DFT results

With PET-OMat-S+D3(BJ) (machine-learned potential), we obtain for C2Cl4N3P (space group No. 63) (under uniaxial strain of -3% in the [001] direction, other dimensions fixed) an energy relative to the unstrained structure of 1.683 meV per atom and a σ (uniaxial, tension positive) of -1.051 GPa. With r²SCAN, we obtain for Ba3Sr5Ti8O24 (space group P4/mmm) (-1.5% biaxial strain in the (110) plane) an energy relative to the unstrained structure of 7.339 meV per atom and a mean biaxial stress (tension positive) of -6.209 GPa. With PET-OMat-S (machine-learned potential), we obtain for Ni3Pt4W2 (space group No. 12) (ε_[100] = +2.4%, uniaxial) an energy relative to the unstrained structure of 5.044 meV per atom and a σ (uniaxial, tension positive) of 4.650 GPa. With SevenNet-l3i5 (machine-learned potential), we obtain for Co4Fe4NiPt (space group No. 38) (ε_[001] = -3%, uniaxial) an energy relative to the unstrained structure of 3.365 meV per atom and a σ (uniaxial, tension positive) of -3.136 GPa.